{"compound": "(213̄0) grain boundary in Ru with a vacancy at the tight site", "method": "PET-MAD (a learned potential)", "GB segregation energy E_seg per defect [eV]": -1.92, "interfacial energy of the grain boundary [J/m2]": 1.68, "excess volume [angstrom]": 0.289}
{"compound": "Σ3(111) grain boundary in Cu with O at interstitial site 1", "method": "r2SCAN (VASP, on a learned potential's structure, cutoff ev: 450, mesh ang: 32)", "GB segregation energy E_seg per defect [eV]": -0.314, "interfacial energy of the grain boundary [J/m2]": -0.892}
{"compound": "Cu Σ13(320) GB with substitutional S at the small-volume site", "method": "DFT (r2SCAN)", "GB segregation energy E_seg per defect [eV]": -0.398, "interfacial energy of the grain boundary [J/m2]": 0.572, "excess volume [angstrom]": 0.900, "specific GB resistivity γ [fΩ m²]": 0.7093}
{"compound": "O-doped Ru (112̄2) GB (interstitial site 1)", "method": "DFT (r2SCAN)", "GB segregation energy E_seg per defect [eV]": -0.376, "interfacial energy of the grain boundary [J/m2]": 0.53, "excess volume [angstrom]": 0.342, "specific GB resistivity γ [fΩ m²]": 0.5447}
{"compound": "Σ9(221) GB in copper containing one vacancy at the large-volume site and one at the small-volume site", "method": "PET-MAD (a learned potential)", "GB segregation energy E_seg per defect [eV]": -1.16, "excess volume [angstrom]": 0.334}
{"compound": "a Σ9(114) grain boundary in Mo with O in hole 1 and C in hole 2 and C for its tight atom", "method": "LDA (VASP, on a learned potential's structure)", "GB segregation energy E_seg per defect [eV]": -1.97, "interfacial energy of the grain boundary [J/m2]": -2.50}
{"compound": "a (20-21) grain boundary in Ru with S for its roomy atom", "method": "PET-MAD (a learned potential)", "GB segregation energy E_seg per defect [eV]": -0.108, "excess volume [angstrom]": 0.779}
{"compound": "Σ13(320) boundary in molybdenum with boron atoms occupying interstices 1 and 3", "method": "PET-MAD (a learned potential)", "GB segregation energy E_seg per defect [eV]": -2.37, "interfacial energy of the grain boundary [J/m2]": -0.431, "excess volume [angstrom]": 0.394}